Calculated properties

Q: What does r2SCAN+rVV10 give for Pm-3m SrZrO3(100) on P63/mmc AgAlO2(10-10), fit 2?
A: The separation work is 0.953 J/m2, the shortest interatomic distance across the interface is 2.18 Å and the interface dipole is -0.285 eV.

Q: What does r2SCAN+rVV10 give for Pnma Sb2S3(100) on R-3m Sb2Te3(0001)?
A: The separation work is 0.231 J/m2, the shortest interatomic distance across the interface is 3.58 Å and the interface dipole is 0.0636 eV.

Q: What does r2SCAN+rVV10 give for CaNb$_{2}$O$_{4}$(100) (Pbcm)/AlAs(110) (F$\bar{4}$3m)?
A: The separation work is 0.975 J/m2, the shortest interatomic distance across the interface is 2.69 Å and the interface dipole is -0.340 eV.

Task: estimate the r2SCAN+rVV10 result for Sb$_{2}$S$_{3}$(101) (Pnma)/PbTiO$_{3}$(100) (P4mm).
Answer: separation work 0.590 J/m2, shortest interatomic distance across the interface 2.16 Å and interface dipole 1.07 eV

Q: What does r2SCAN+rVV10 give for NbSe$_{2}$(0001) (P6$_{3}$/mmc)/CsHgF$_{3}$(110) (Pm$\bar{3}$m) (remark: this method failed a lab check: work of separation)?
A: The separation work is 0.268 J/m2.

Task: estimate the r2SCAN+rVV10 result for Te$_{2}$SO$_{7}$(010) (Pmn2$_{1}$)/ThOTe(001) (P4/nmm).
Answer: separation work 0.138 J/m2, shortest interatomic distance across the interface 3.03 Å and interface dipole -0.472 eV

Task: estimate the r2SCAN+rVV10 result for Cmcm ScSi(001) on Pnma TiSi(001), fit 4.
Answer: separation work 2.06 J/m2, shortest interatomic distance across the interface 2.29 Å and V$_{CPD}$ -0.397 eV

Task: estimate the r2SCAN+rVV10 result for Fm-3m Au(111) on R-3 Y6WO12(10-11) (remark: this method failed a lab check: work of separation).
Answer: separation work 0.924 J/m2